Relaxed structures from a DFT study of CHF3 adsorbed on bare TiN(111), ending in Ti

They can include metastable forms and reference structures, such as a clean host or a free molecule. Learned potentials proposed many of the starting structures, and made any amorphous part.

A slab (CF3HN36O12Ti48, net moment 9.4 μB), relaxed in r2SCAN+rVV10 with the first 48 atoms held:
101
Lattice="10.3475 0 0 -5.1737 8.9612 0 0 0 25" pbc="T T F"
O 1.725 0 5
O 6.898 0 5
O -0.862 1.494 5
O 4.311 1.494 5
O 1.725 2.987 5
O 6.898 2.987 5
O -0.862 4.481 5
O 4.311 4.481 5
O -3.449 5.974 5
O 1.725 5.974 5
O -0.862 7.468 5
O 4.311 7.468 5
Ti 3.449 0 5.95
Ti 8.623 0 5.95
Ti 0.862 1.494 5.95
Ti 6.036 1.494 5.95
Ti -1.725 2.987 5.95
Ti 3.449 2.987 5.95
Ti 0.862 4.481 5.95
Ti 6.036 4.481 5.95
Ti -1.725 5.974 5.95
Ti 3.449 5.974 5.95
Ti -4.311 7.468 5.95
Ti 0.862 7.468 5.95
N 0 0 7.17
N 5.174 0 7.17
N 2.587 1.494 7.17
N 7.761 1.494 7.17
N 0 2.987 7.17
N 5.174 2.987 7.17
N -2.587 4.481 7.17
N 2.587 4.481 7.17
N 0 5.974 7.17
N 5.174 5.974 7.17
N -2.587 7.468 7.17
N 2.587 7.468 7.17
Ti 1.725 0 8.389
Ti 6.898 0 8.389
Ti -0.862 1.494 8.389
Ti 4.311 1.494 8.389
Ti 1.725 2.987 8.389
Ti 6.898 2.987 8.389
Ti -0.862 4.481 8.389
Ti 4.311 4.481 8.389
Ti -3.449 5.974 8.389
Ti 1.725 5.974 8.389
Ti -0.862 7.468 8.389
Ti 4.311 7.468 8.389
N 3.451 0.003 9.634
N 8.626 0.003 9.629
N 0.866 1.496 9.63
N 6.036 1.494 9.63
N -1.723 2.991 9.628
N 3.45 2.988 9.63
N 0.864 4.485 9.629
N 6.038 4.484 9.628
N -1.723 5.98 9.631
N 3.451 5.977 9.628
N -4.307 7.472 9.631
N 0.863 7.472 9.63
Ti -0.001 0.001 10.866
Ti 2.589 1.488 10.876
Ti 7.762 1.493 10.863
Ti 0.002 2.989 10.867
Ti 5.176 2.991 10.864
Ti -2.587 4.483 10.864
Ti 2.586 4.481 10.863
Ti 0.001 5.974 10.866
Ti 5.176 5.975 10.864
Ti -2.583 7.474 10.88
Ti 2.588 7.471 10.867
Ti -0.006 8.96 10.876
N 1.731 0.006 12.097
N 6.9 0.006 12.082
N -0.861 1.498 12.082
N 4.311 1.493 12.087
N 1.728 2.992 12.082
N 6.903 2.993 12.078
N -0.859 4.485 12.081
N 4.314 4.488 12.078
N -3.447 5.979 12.088
N 1.728 5.977 12.082
N -0.861 7.477 12.097
N 4.314 7.473 12.081
Ti 8.625 0.008 13.212
Ti 0.86 1.51 13.208
Ti 6.042 1.512 13.198
Ti -1.718 2.998 13.208
Ti 3.462 3.001 13.198
Ti 0.868 4.487 13.212
Ti 6.037 4.483 13.211
Ti -1.716 5.976 13.207
Ti 3.455 5.986 13.208
Ti -4.314 7.476 13.207
Ti 0.878 7.474 13.207
Ti 3.458 0.016 13.279
F -1.782 8.826 15.632
H 4.322 1.572 16.188
C 3.783 0.737 16.642
F 2.678 1.124 17.258
F 4.535 0.035 17.473

A slab (CF3HN36O12Ti48, net moment 9.4 μB), relaxed in r2SCAN+rVV10 with the first 48 atoms held:
101
Lattice="10.3475 0 0 -5.1737 8.9612 0 0 0 25" pbc="T T F"
O 1.725 0 5
O 6.898 0 5
O -0.862 1.494 5
O 4.311 1.494 5
O 1.725 2.987 5
O 6.898 2.987 5
O -0.862 4.481 5
O 4.311 4.481 5
O -3.449 5.974 5
O 1.725 5.974 5
O -0.862 7.468 5
O 4.311 7.468 5
Ti 3.449 0 5.95
Ti 8.623 0 5.95
Ti 0.862 1.494 5.95
Ti 6.036 1.494 5.95
Ti -1.725 2.987 5.95
Ti 3.449 2.987 5.95
Ti 0.862 4.481 5.95
Ti 6.036 4.481 5.95
Ti -1.725 5.974 5.95
Ti 3.449 5.974 5.95
Ti -4.311 7.468 5.95
Ti 0.862 7.468 5.95
N 0 0 7.17
N 5.174 0 7.17
N 2.587 1.494 7.17
N 7.761 1.494 7.17
N 0 2.987 7.17
N 5.174 2.987 7.17
N -2.587 4.481 7.17
N 2.587 4.481 7.17
N 0 5.974 7.17
N 5.174 5.974 7.17
N -2.587 7.468 7.17
N 2.587 7.468 7.17
Ti 1.725 0 8.389
Ti 6.898 0 8.389
Ti -0.862 1.494 8.389
Ti 4.311 1.494 8.389
Ti 1.725 2.987 8.389
Ti 6.898 2.987 8.389
Ti -0.862 4.481 8.389
Ti 4.311 4.481 8.389
Ti -3.449 5.974 8.389
Ti 1.725 5.974 8.389
Ti -0.862 7.468 8.389
Ti 4.311 7.468 8.389
N 3.45 0.001 9.629
N 8.624 0.004 9.628
N 0.864 1.498 9.629
N 6.038 1.496 9.628
N -1.723 2.993 9.631
N 3.451 2.991 9.628
N 0.863 4.485 9.63
N 6.04 4.485 9.631
N -1.723 5.977 9.634
N 3.452 5.978 9.629
N -4.308 7.471 9.629
N 0.863 7.468 9.63
Ti 0.002 0.002 10.867
Ti 5.176 0.004 10.864
Ti 2.586 1.494 10.862
Ti 7.76 1.496 10.864
Ti 0.001 2.987 10.865
Ti 5.176 2.988 10.864
Ti -2.583 4.487 10.88
Ti 2.588 4.484 10.867
Ti -0.006 5.973 10.877
Ti 5.173 5.975 10.866
Ti -2.585 7.462 10.875
Ti 2.588 7.467 10.864
N 1.728 0.005 12.081
N 6.903 0.006 12.079
N -0.859 1.498 12.08
N 4.314 1.501 12.078
N 1.728 2.99 12.081
N 6.901 2.991 12.088
N -0.861 4.49 12.098
N 4.314 4.486 12.081
N -3.443 5.98 12.096
N 1.726 5.981 12.083
N -0.862 7.467 12.087
N 4.313 7.472 12.082
Ti 3.461 0.013 13.195
Ti 8.631 0.011 13.209
Ti 0.868 1.5 13.211
Ti 6.037 1.496 13.211
Ti -1.716 2.989 13.207
Ti 3.455 2.999 13.207
Ti 0.878 4.486 13.207
Ti 6.034 4.489 13.207
Ti 3.452 5.982 13.212
Ti -4.312 7.484 13.209
Ti 0.868 7.487 13.201
Ti -1.718 5.991 13.279
F -1.731 5.832 15.641
H -1.221 7.696 16.231
C -1.71 6.805 16.632
F -2.967 7.03 16.978
F -1.054 6.282 17.655

A slab (CF3HN36O12Ti48, net moment 9.4 μB), relaxed in r2SCAN+rVV10 with the first 48 atoms held:
101
Lattice="10.3475 0 0 -5.1737 8.9612 0 0 0 25" pbc="T T F"
O 1.725 0 5
O 6.898 0 5
O -0.862 1.494 5
O 4.311 1.494 5
O 1.725 2.987 5
O 6.898 2.987 5
O -0.862 4.481 5
O 4.311 4.481 5
O -3.449 5.974 5
O 1.725 5.974 5
O -0.862 7.468 5
O 4.311 7.468 5
Ti 3.449 0 5.95
Ti 8.623 0 5.95
Ti 0.862 1.494 5.95
Ti 6.036 1.494 5.95
Ti -1.725 2.987 5.95
Ti 3.449 2.987 5.95
Ti 0.862 4.481 5.95
Ti 6.036 4.481 5.95
Ti -1.725 5.974 5.95
Ti 3.449 5.974 5.95
Ti -4.311 7.468 5.95
Ti 0.862 7.468 5.95
N 0 0 7.17
N 5.174 0 7.17
N 2.587 1.494 7.17
N 7.761 1.494 7.17
N 0 2.987 7.17
N 5.174 2.987 7.17
N -2.587 4.481 7.17
N 2.587 4.481 7.17
N 0 5.974 7.17
N 5.174 5.974 7.17
N -2.587 7.468 7.17
N 2.587 7.468 7.17
Ti 1.725 0 8.389
Ti 6.898 0 8.389
Ti -0.862 1.494 8.389
Ti 4.311 1.494 8.389
Ti 1.725 2.987 8.389
Ti 6.898 2.987 8.389
Ti -0.862 4.481 8.389
Ti 4.311 4.481 8.389
Ti -3.449 5.974 8.389
Ti 1.725 5.974 8.389
Ti -0.862 7.468 8.389
Ti 4.311 7.468 8.389
N 3.45 0.002 9.629
N 8.627 0.003 9.63
N 0.863 1.494 9.631
N 6.038 1.498 9.627
N -1.723 2.991 9.629
N 3.451 2.99 9.629
N 0.864 4.483 9.628
N 6.037 4.487 9.631
N -1.724 5.978 9.629
N 3.452 5.978 9.63
N -4.311 7.471 9.633
N 0.865 7.471 9.629
Ti 5.175 0.001 10.863
Ti 2.588 1.497 10.865
Ti 7.763 1.495 10.866
Ti -0.001 2.987 10.866
Ti 5.173 2.989 10.866
Ti -2.586 4.479 10.864
Ti 2.588 4.482 10.865
Ti 0.002 5.976 10.863
Ti 5.177 5.981 10.878
Ti -2.593 7.469 10.875
Ti 2.587 7.469 10.866
Ti -5.171 8.956 10.878
N 1.724 0.001 12.092
N 6.899 0.005 12.082
N -0.858 1.498 12.084
N 4.314 1.5 12.081
N 1.728 2.993 12.081
N 6.902 2.991 12.081
N -0.859 4.484 12.08
N 4.314 4.486 12.086
N -3.449 5.982 12.091
N 1.726 5.979 12.081
N -0.86 7.473 12.077
N 4.319 7.473 12.099
Ti 3.459 0.01 13.2
Ti 8.619 0.014 13.208
Ti 0.872 1.511 13.208
Ti 6.041 1.505 13.208
Ti -1.718 2.997 13.212
Ti 3.454 2.996 13.212
Ti 0.866 4.492 13.21
Ti 6.046 4.484 13.209
Ti -1.713 5.983 13.198
Ti 3.446 5.982 13.208
Ti 0.862 7.478 13.209
Ti -4.298 7.476 13.278
F 5.872 7.52 15.637
H -2.547 7.37 16.219
C -3.549 7.277 16.644
F 6.555 6.059 17.102
F -3.787 8.166 17.593

A slab (CF3HN36O12Ti48, net moment 9.4 μB), relaxed in r2SCAN+rVV10 with the first 48 atoms held:
101
Lattice="10.3475 0 0 -5.1737 8.9612 0 0 0 25" pbc="T T F"
O 1.725 0 5
O 6.898 0 5
O -0.862 1.494 5
O 4.311 1.494 5
O 1.725 2.987 5
O 6.898 2.987 5
O -0.862 4.481 5
O 4.311 4.481 5
O -3.449 5.974 5
O 1.725 5.974 5
O -0.862 7.468 5
O 4.311 7.468 5
Ti 3.449 0 5.95
Ti 8.623 0 5.95
Ti 0.862 1.494 5.95
Ti 6.036 1.494 5.95
Ti -1.725 2.987 5.95
Ti 3.449 2.987 5.95
Ti 0.862 4.481 5.95
Ti 6.036 4.481 5.95
Ti -1.725 5.974 5.95
Ti 3.449 5.974 5.95
Ti -4.311 7.468 5.95
Ti 0.862 7.468 5.95
N 0 0 7.17
N 5.174 0 7.17
N 2.587 1.494 7.17
N 7.761 1.494 7.17
N 0 2.987 7.17
N 5.174 2.987 7.17
N -2.587 4.481 7.17
N 2.587 4.481 7.17
N 0 5.974 7.17
N 5.174 5.974 7.17
N -2.587 7.468 7.17
N 2.587 7.468 7.17
Ti 1.725 0 8.389
Ti 6.898 0 8.389
Ti -0.862 1.494 8.389
Ti 4.311 1.494 8.389
Ti 1.725 2.987 8.389
Ti 6.898 2.987 8.389
Ti -0.862 4.481 8.389
Ti 4.311 4.481 8.389
Ti -3.449 5.974 8.389
Ti 1.725 5.974 8.389
Ti -0.862 7.468 8.389
Ti 4.311 7.468 8.389
N 3.45 0.002 9.631
N 8.628 0.003 9.63
N 0.864 1.495 9.631
N 6.038 1.497 9.628
N -1.723 2.991 9.629
N 3.45 2.989 9.629
N 0.864 4.484 9.628
N 6.038 4.485 9.629
N -1.725 5.98 9.63
N 3.452 5.978 9.629
N -4.309 7.472 9.633
N 0.865 7.471 9.629
Ti 5.174 0 10.866
Ti 2.588 1.496 10.867
Ti 7.763 1.496 10.866
Ti 0 2.987 10.866
Ti 5.173 2.987 10.863
Ti -2.585 4.48 10.864
Ti 2.587 4.48 10.863
Ti 0.001 5.978 10.866
Ti 5.178 5.982 10.875
Ti -2.593 7.469 10.878
Ti 2.585 7.469 10.864
Ti -5.169 8.957 10.878
N 1.724 0 12.099
N 6.899 0.004 12.08
N -0.858 1.498 12.085
N 4.316 1.5 12.082
N 1.728 2.994 12.081
N 6.902 2.992 12.08
N -0.859 4.484 12.08
N 4.314 4.485 12.077
N -3.447 5.983 12.092
N 1.727 5.979 12.08
N -0.861 7.473 12.085
N 4.318 7.474 12.092
Ti 3.462 0.017 13.208
Ti 8.619 0.012 13.207
Ti 0.871 1.513 13.208
Ti 6.045 1.505 13.209
Ti -1.72 2.997 13.212
Ti 3.457 3.001 13.211
Ti 0.868 4.494 13.209
Ti 6.04 4.488 13.198
Ti -1.713 5.977 13.207
Ti 3.453 5.98 13.198
Ti 0.868 7.477 13.213
Ti -4.311 7.467 13.279
F -4.225 7.632 15.634
H 5.179 5.935 16.194
C 5.676 6.794 16.65
F -3.605 6.451 17.353
F 4.859 7.515 17.401

A slab (CF3HN36O12Ti48, net moment 9.4 μB), relaxed in r2SCAN+rVV10 with the first 48 atoms held:
101
Lattice="10.3475 0 0 -5.1737 8.9612 0 0 0 25" pbc="T T F"
O 1.725 0 5
O 6.898 0 5
O -0.862 1.494 5
O 4.311 1.494 5
O 1.725 2.987 5
O 6.898 2.987 5
O -0.862 4.481 5
O 4.311 4.481 5
O -3.449 5.974 5
O 1.725 5.974 5
O -0.862 7.468 5
O 4.311 7.468 5
Ti 3.449 0 5.95
Ti 8.623 0 5.95
Ti 0.862 1.494 5.95
Ti 6.036 1.494 5.95
Ti -1.725 2.987 5.95
Ti 3.449 2.987 5.95
Ti 0.862 4.481 5.95
Ti 6.036 4.481 5.95
Ti -1.725 5.974 5.95
Ti 3.449 5.974 5.95
Ti -4.311 7.468 5.95
Ti 0.862 7.468 5.95
N 0 0 7.17
N 5.174 0 7.17
N 2.587 1.494 7.17
N 7.761 1.494 7.17
N 0 2.987 7.17
N 5.174 2.987 7.17
N -2.587 4.481 7.17
N 2.587 4.481 7.17
N 0 5.974 7.17
N 5.174 5.974 7.17
N -2.587 7.468 7.17
N 2.587 7.468 7.17
Ti 1.725 0 8.389
Ti 6.898 0 8.389
Ti -0.862 1.494 8.389
Ti 4.311 1.494 8.389
Ti 1.725 2.987 8.389
Ti 6.898 2.987 8.389
Ti -0.862 4.481 8.389
Ti 4.311 4.481 8.389
Ti -3.449 5.974 8.389
Ti 1.725 5.974 8.389
Ti -0.862 7.468 8.389
Ti 4.311 7.468 8.389
N 3.45 0.002 9.63
N 8.627 0.003 9.63
N 0.863 1.495 9.63
N 6.037 1.497 9.628
N -1.723 2.992 9.629
N 3.451 2.99 9.63
N 0.865 4.484 9.628
N 6.037 4.485 9.63
N -1.724 5.979 9.63
N 3.452 5.978 9.63
N -4.31 7.471 9.633
N 0.865 7.471 9.629
Ti 5.174 0 10.864
Ti 2.588 1.496 10.868
Ti 7.762 1.495 10.866
Ti 0 2.987 10.864
Ti 5.174 2.989 10.865
Ti -2.587 4.481 10.865
Ti 2.588 4.482 10.865
Ti 0.001 5.977 10.866
Ti 5.177 5.98 10.877
Ti -2.592 7.468 10.875
Ti 2.587 7.468 10.865
Ti -5.171 8.957 10.875
N 1.724 0 12.093
N 6.899 0.004 12.081
N -0.857 1.498 12.082
N 4.316 1.499 12.081
N 1.727 2.994 12.081
N 6.901 2.993 12.081
N -0.859 4.483 12.081
N 4.314 4.485 12.085
N -3.446 5.981 12.093
N 1.728 5.979 12.082
N -0.861 7.474 12.082
N 4.316 7.474 12.093
Ti 3.458 0.016 13.207
Ti 8.62 0.017 13.205
Ti 0.871 1.509 13.207
Ti 6.045 1.504 13.208
Ti -1.719 2.994 13.21
Ti 3.453 2.994 13.212
Ti 0.867 4.494 13.208
Ti 6.042 4.487 13.21
Ti -1.709 5.981 13.205
Ti 3.452 5.982 13.21
Ti 0.866 7.476 13.21
Ti -4.309 7.473 13.264
F -4.262 7.554 15.779
F 6.186 5.568 16.678
F 4.31 6.652 16.671
C 5.627 6.767 16.801
H 5.895 7.238 17.746

A slab (CF3HN36O12Ti48, net moment 7.3 μB), relaxed in rev-vdW-DF2 with the first 48 atoms held:
101
Lattice="10.362 0 0 -5.181 8.9737 0 0 0 25.035" pbc="T T F"
O 1.727 0 5.007
O 6.908 0 5.007
O -0.863 1.496 5.007
O 4.317 1.496 5.007
O 1.727 2.991 5.007
O 6.908 2.991 5.007
O -0.863 4.487 5.007
O 4.317 4.487 5.007
O -3.454 5.982 5.007
O 1.727 5.982 5.007
O -0.863 7.479 5.007
O 4.317 7.479 5.007
Ti 3.454 0 5.958
Ti 8.635 0 5.958
Ti 0.863 1.496 5.958
Ti 6.045 1.496 5.958
Ti -1.727 2.991 5.958
Ti 3.454 2.991 5.958
Ti 0.863 4.487 5.958
Ti 6.045 4.487 5.958
Ti -1.727 5.982 5.958
Ti 3.454 5.982 5.958
Ti -4.317 7.479 5.958
Ti 0.863 7.479 5.958
N 0 0 7.18
N 5.181 0 7.18
N 2.591 1.496 7.18
N 7.772 1.496 7.18
N 0 2.991 7.18
N 5.181 2.991 7.18
N -2.591 4.487 7.18
N 2.591 4.487 7.18
N 0 5.982 7.18
N 5.181 5.982 7.18
N -2.591 7.479 7.18
N 2.591 7.479 7.18
Ti 1.727 0 8.401
Ti 6.908 0 8.401
Ti -0.863 1.496 8.401
Ti 4.317 1.496 8.401
Ti 1.727 2.991 8.401
Ti 6.908 2.991 8.401
Ti -0.863 4.487 8.401
Ti 4.317 4.487 8.401
Ti -3.454 5.982 8.401
Ti 1.727 5.982 8.401
Ti -0.863 7.479 8.401
Ti 4.317 7.479 8.401
N 3.454 0.001 9.64
N 8.636 0.003 9.639
N 0.864 1.5 9.64
N 6.046 1.498 9.64
N -1.726 2.997 9.642
N 3.456 2.995 9.639
N 0.864 4.491 9.641
N 6.049 4.491 9.642
N -1.725 5.985 9.644
N 3.457 5.985 9.64
N -4.314 7.481 9.641
N 0.864 7.479 9.641
Ti 0.001 0.002 10.878
Ti 5.183 0.003 10.875
Ti 2.59 1.497 10.877
Ti 7.772 1.497 10.878
Ti 0 2.992 10.879
Ti 5.182 2.992 10.878
Ti -2.586 4.493 10.891
Ti 2.592 4.489 10.878
Ti -0.005 5.982 10.889
Ti 5.182 5.984 10.88
Ti -2.589 7.473 10.889
Ti 2.591 7.478 10.877
N 1.729 0.004 12.106
N 6.911 0.005 12.106
N -0.86 1.499 12.108
N 4.32 1.502 12.105
N 1.73 2.995 12.108
N 6.911 2.996 12.11
N -0.863 4.495 12.124
N 4.319 4.491 12.108
N -3.447 5.987 12.124
N 1.729 5.987 12.108
N -0.864 7.477 12.112
N 4.319 7.482 12.108
Ti 3.462 0.012 13.204
Ti 8.639 0.009 13.216
Ti 0.87 1.503 13.216
Ti 6.048 1.502 13.217
Ti -1.721 2.99 13.213
Ti 3.459 2.999 13.216
Ti 0.876 4.492 13.213
Ti 6.041 4.492 13.213
Ti 3.457 5.992 13.217
Ti -4.318 7.492 13.214
Ti 0.869 7.492 13.207
Ti -1.72 5.996 13.278
F -1.763 5.806 15.713
H -1.06 7.638 16.252
C -1.552 6.764 16.707
F -2.749 7.067 17.218
F -0.797 6.187 17.645

A slab (CF3HN36O12Ti48, net moment 6.8 μB), relaxed in vdW-DF2 with the first 48 atoms held:
101
Lattice="10.6041 0 0 -5.3021 9.1834 0 0 0 25.62" pbc="T T F"
O 1.768 0 5.124
O 7.069 0 5.124
O -0.883 1.531 5.124
O 4.418 1.531 5.124
O 1.768 3.061 5.124
O 7.069 3.061 5.124
O -0.883 4.592 5.124
O 4.418 4.592 5.124
O -3.535 6.122 5.124
O 1.768 6.122 5.124
O -0.883 7.653 5.124
O 4.418 7.653 5.124
Ti 3.534 0 6.098
Ti 8.837 0 6.098
Ti 0.883 1.531 6.098
Ti 6.186 1.531 6.098
Ti -1.768 3.061 6.098
Ti 3.534 3.061 6.098
Ti 0.883 4.592 6.098
Ti 6.186 4.592 6.098
Ti -1.768 6.122 6.098
Ti 3.534 6.122 6.098
Ti -4.418 7.653 6.098
Ti 0.883 7.653 6.098
N 0 0 7.348
N 5.302 0 7.348
N 2.651 1.531 7.348
N 7.953 1.531 7.348
N 0 3.061 7.348
N 5.302 3.061 7.348
N -2.651 4.592 7.348
N 2.651 4.592 7.348
N 0 6.122 7.348
N 5.302 6.122 7.348
N -2.651 7.653 7.348
N 2.651 7.653 7.348
Ti 1.768 0 8.597
Ti 7.069 0 8.597
Ti -0.883 1.531 8.597
Ti 4.418 1.531 8.597
Ti 1.768 3.061 8.597
Ti 7.069 3.061 8.597
Ti -0.883 4.592 8.597
Ti 4.418 4.592 8.597
Ti -3.535 6.122 8.597
Ti 1.768 6.122 8.597
Ti -0.883 7.653 8.597
Ti 4.418 7.653 8.597
N 3.535 0 9.862
N 8.838 0.003 9.861
N 0.884 1.534 9.862
N 6.187 1.533 9.862
N -1.766 3.066 9.864
N 3.537 3.064 9.861
N 0.884 4.596 9.863
N 6.19 4.595 9.864
N -1.766 6.124 9.867
N 3.537 6.125 9.862
N -4.415 7.655 9.863
N 0.884 7.653 9.862
Ti 0.001 0.001 11.13
Ti 5.304 0.004 11.126
Ti 2.65 1.531 11.129
Ti 7.953 1.532 11.13
Ti 0.001 3.06 11.13
Ti 5.303 3.061 11.13
Ti -2.647 4.599 11.145
Ti 2.652 4.593 11.13
Ti -0.007 6.12 11.143
Ti 5.3 6.123 11.13
Ti -2.65 7.646 11.143
Ti 2.651 7.652 11.129
N 1.769 0.002 12.389
N 7.072 0.004 12.388
N -0.881 1.533 12.39
N 4.421 1.535 12.388
N 1.77 3.063 12.39
N 7.072 3.065 12.392
N -0.884 4.599 12.406
N 4.419 4.595 12.39
N -3.528 6.125 12.405
N 1.768 6.125 12.389
N -0.885 7.651 12.392
N 4.419 7.656 12.39
Ti 3.544 0.01 13.514
Ti 8.84 0.008 13.524
Ti 0.89 1.536 13.526
Ti 6.189 1.536 13.526
Ti -1.762 3.059 13.521
Ti 3.54 3.068 13.524
Ti 0.895 4.596 13.521
Ti 6.181 4.596 13.521
Ti 3.536 6.131 13.526
Ti -4.42 7.665 13.522
Ti 0.888 7.666 13.514
Ti -1.759 6.137 13.597
F -1.856 5.951 16.105
H -0.888 7.651 16.696
C -1.413 6.808 17.14
F -2.511 7.195 17.829
F -0.613 6.072 17.943
